transition-state theory on r2SCAN+rVV10 gives the reaction O-Hf(NEtMe)3* + MeNH2 → O-Hf(NHMe)(NEtMe)2* + HNEtMe (co-reactant's ligand exchange; following O-H* + Hf(NEtMe)4 → O-Hf(NEtMe)3* + HNEtMe; the grafted Hf is bonded to one O and one OH of the surface) on α-cristobalite SiO2(101) with 4.9 single silanols per nm² (1.63 nm² cell) (remark: this method missed its lab check on barriers; a barrierless path may exist; a lower path may exist) a log10 of the rate constant of crossing the barrier in s⁻¹ (from the adsorbed state, 100 °C) of 0.1, a log10 of the rate constant of crossing the barrier in s⁻¹ (from the adsorbed state, 200 °C) of 2.9, a log10 of the rate constant of crossing the barrier in s⁻¹ (from the adsorbed state, 300 °C) of 4.7 and a log10 of the rate constant of crossing the barrier in s⁻¹ (from the adsorbed state, 400 °C) of 5.9.
transition-state theory on RPBE//r2SCAN+rVV10 gives the reaction GeH3* → GeH2* + H* (decomposition of an adsorbed fragment; the group's H moves to a surface Si atom that is bonded to its site, and its Ge atom bonds to a surface Si atom that is bonded to its site) at neighbouring atoms of two dimers in one row (Si-GeH3 and Si-H) on otherwise clean Si(001)-2×1 (2.36 nm² cell) (remark: r2SCAN+rVV10 missed its lab check on barriers; a state with two lone dangling bonds may have a lower, spin-polarized form; the path was followed in a higher electronic state) a log10 of the rate constant of crossing the barrier in s⁻¹ (400 °C) of 9.3, a log10 of the rate constant of crossing the barrier in s⁻¹ (600 °C) of 10.0, a log10 of the rate constant of crossing the barrier in s⁻¹ (800 °C) of 10.4 and a log10 of the rate constant of crossing the barrier in s⁻¹ (1000 °C) of 10.7.
transition-state theory on HSE06-D3(BJ)//r2SCAN+rVV10 gives the reaction SiH3Cl(g) → SiH2Cl* + H* (dissociative adsorption) at neighbouring atoms of two dimers in one row (bare Ge and bare Ge) on clean Si(001)-2x1 (2.36 nm² cell) (remark: r2SCAN+rVV10 missed its lab check on barriers; a state with two lone dangling bonds may have a lower, spin-polarized form) a log10 of the rate constant of crossing the barrier in s⁻¹ (from the adsorbed state, 800 °C) of 9.1 and a log10 of the rate constant of crossing the barrier in s⁻¹ (from the adsorbed state, 1000 °C) of 9.5.